Simulation summary

formula & case & theory & remark & E$_{vac}$ − E$_{VBM}$ [eV] \\
\hline
InGaSSe & nanosheet, two layers, turned 180°, S over Se & PBE+D3(BJ) & doubtful & 5.3 \\
ZrS$_2$ (zirconium disulfide) & nanosheet, two layers, turned 180°, S over S & PBE+D3(BJ) & - & 6.4 \\